r2SCAN run on tetragonal polymorph of HfO2 (P42/nmc), clamped to the polar phase's (101) plane at +1% biaxial strain, in its own lowest orientation (remark: not checked against measurements) finished: min(apc, bpc, cpc) = 5.058 Å, middle pseudocubic lattice parameter = 5.080 Å, largest pseudocubic lattice parameter = 5.210 Å
r2SCAN run on Al/Nb co-doped orthorhombic Pbcn HfO2 with 3.12% Al and 3.12% Nb on the cation sites, stress-free, one quasi-random Hf30AlNbO64 cell (remark: not checked against measurements) finished: min(apc, bpc, cpc) = 4.886 Å, middle pseudocubic lattice parameter = 5.199 Å, largest pseudocubic lattice parameter = 5.720 Å
LDA run on strontium-doped ZrO2 in the polar Pca2_1 phase, Sr on 3.12% of cation sites with compensating V_O on 1.56% of O sites, clamped to the polar phase's (001) plane at +1% biaxial strain, in its own lowest orientation, one quasi-random Zr31SrO63 cell (remark: not checked against measurements) finished: min(apc, bpc, cpc) = 4.994 Å, middle pseudocubic lattice parameter = 5.071 Å, largest pseudocubic lattice parameter = 5.275 Å
LDA run on P42/nmc tetragonal Hf0.5Zr0.5O2, Gd on 12.5% of cation sites, compensating O vacancies on 3.12% of O sites, clamped to the polar phase's (111) plane at +2% biaxial strain, in its own lowest orientation, one quasi-random Hf14Zr14Gd4O62 cell (remark: not checked against measurements; the tetragonal cell is distorted, and is tetragonal only on average) finished: min(apc, bpc, cpc) = 5.100 Å, middle pseudocubic lattice parameter = 5.131 Å, largest pseudocubic lattice parameter = 5.142 Å
PBEsol run on monoclinic (P21/c) ZrO2 with La on 6.25% of the cation sites and Ta on 6.25% of the cation sites, clamped to the polar phase's (001) plane at +2% biaxial strain, in its own lowest orientation, one quasi-random Zr28La2Ta2O64 cell (remark: not checked against measurements) finished: min(apc, bpc, cpc) = 5.174 Å, middle pseudocubic lattice parameter = 5.188 Å, largest pseudocubic lattice parameter = 5.382 Å
r2SCAN run on silicon-doped Hf0.5Zr0.5O2, orthorhombic, space group Pbcn (No. 60), 18.8% cation-site doping, stress-free, one quasi-random Hf13Zr13Si6O64 cell (remark: not checked against measurements) finished: min(apc, bpc, cpc) = 4.864 Å, middle pseudocubic lattice parameter = 5.080 Å, largest pseudocubic lattice parameter = 5.436 Å
LDA run on Ge-substituted Hf0.5Zr0.5O2 in the antipolar orthorhombic Pbca structure (6.25% of cation sites) with uncompensated vacancies on 3.12% of the O sublattice, stress-free, one quasi-random Hf15Zr15Ge2O62 cell (remark: not checked against measurements) finished: min(apc, bpc, cpc) = 4.956 Å, middle pseudocubic lattice parameter = 5.039 Å, largest pseudocubic lattice parameter = 5.200 Å
LDA run on monoclinic ZrO2 of space group P21/c doped with Gd at a 12.5% cation-site fraction and F at a 6.25% anion-site fraction, stress-free, one quasi-random Zr28Gd4O60F4 cell (remark: not checked against measurements) finished: min(apc, bpc, cpc) = 5.155 Å, middle pseudocubic lattice parameter = 5.205 Å, largest pseudocubic lattice parameter = 5.294 Å
PBEsol run on monoclinic ZrO2 (P21/c) containing V substituents at 12.5% of cation sites, with charge neutrality kept by cation vacancies at 3.12% of cation sites, stress-free, one quasi-random Zr27V4O64 cell (remark: not checked against measurements) finished: min(apc, bpc, cpc) = 5.090 Å, middle pseudocubic lattice parameter = 5.145 Å, largest pseudocubic lattice parameter = 5.335 Å
PBEsol run on Pb-doped m-Hf0.5Zr0.5O2 (P21/c), 9.38 cat% Pb, with 4.69% compensating O vacancies, stress-free, one quasi-random Zr15Hf14Pb3O61 cell (remark: not checked against measurements) finished: min(apc, bpc, cpc) = 5.164 Å, middle pseudocubic lattice parameter = 5.179 Å, largest pseudocubic lattice parameter = 5.332 Å
LDA run on Pbcn-phase HfO2 supercell with substitutional doping of 6.25 V per 100 cations and 3.12 N per 100 anions, stress-free, one quasi-random Hf30V2O62N2 cell (remark: not checked against measurements) finished: min(apc, bpc, cpc) = 4.865 Å, middle pseudocubic lattice parameter = 5.110 Å, largest pseudocubic lattice parameter = 5.622 Å
r2SCAN+rVV10 run on m-Hf0.5Zr0.5O2 (space group P21/c) with substitutional Al at 12.5% and Ce at 6.25% of cation sites plus charge-compensating vacancies at 3.12% of O sites, stress-free, one quasi-random Hf13Zr13Al4Ce2O62 cell (remark: not checked against measurements) finished: min(apc, bpc, cpc) = 5.098 Å, middle pseudocubic lattice parameter = 5.146 Å, largest pseudocubic lattice parameter = 5.293 Å